Calculations on TiNb2WP4 in #25 with DFT (r2SCAN) (remark: doubtful) yield an electron-phonon coupling strength λ of 0.111 and an electron mean free path (EMFP) at room temperature of 16.41 nm.